W6C5 in C2/m by GGA-PBE => cell volume per atom 11.1 Å³ per atom
Ni2RuMo3Si3 in P3m1 by LAK => mean density of states in a window of roughly ±0.2 eV centred on E_F 0.209 states/eV per atom
AgAsO2 in P4mm, on the lattice of AgSbO2 by PBE+D3(BJ) => avg. Fermi velocity v_F 2.268 10⁵ m/s
Pt3NiGe2Si2 in Pm, +4.5% shear strain between [010] and [100] by GGA-PBEsol => average nearest-neighbor distance ⟨d_NN⟩ 2.402 Å, minimum first-shell coordination distance d_min of Ge 2.421 Å, largest Ge–ligand distance in the first coordination shell 2.850 Å